DFT results

| formula | symmetry | functional | remark | highest-frequency Γ mode without LO–TO splitting [cm^-1] |
|---|---|---|---|---|
| TiCrCN | P4mm, No. 99 | DFT-r2SCAN | doubtful; without LO-TO splitting | 636 |
| Hf3IrAu2Al3 | P-62m | PET-OMAD-S (machine-learned potential) | without LO-TO splitting | 363 |